Calculations on BaHf3N4 (P63/mmc) with r2SCAN yield a mean atomic volume of 13.4 Å³/atom.
With r2SCAN+rVV10, we obtain for a neutral Te vacancy in Sn2As2Te5 (P-3m1) a total magnetic moment change ΔM upon vacancy formation of 0.00 μB.
With r2SCAN, we obtain for the (101) face of PbMg8Be7Te16 (I-4) (remark: may be polar) an E_surf of 0.47 J m⁻².
With RPBE, we obtain for the (010) face of Mn5Co6Al (Cmmm) a H adsorption energy (RPBE) of -0.67 eV, a S adsorption energy (RPBE) of -2.413 eV and a RPBE adsorption energy difference E_ads(H) − E_ads(S) of 1.75 eV.
With r2SCAN, we obtain for wurtz-kesterite Li2ZnSnS4 a formation energy of -1.05 eV/atom.
Calculations on Cu2BeGeTe4 (I-42m) with r2SCAN+rVV10 yield a magnetic moment per atom of 0.00 Bohr magnetons per atom.
Calculations on BeCdSn2P4 (I-4) with HSE06 yield a calculated E_g^dir of 1.59 eV.
Calculations on BaPt2In3 (Cmcm) with r2SCAN yield a magnetic moment per atom of 0.00 Bohr magnetons per atom.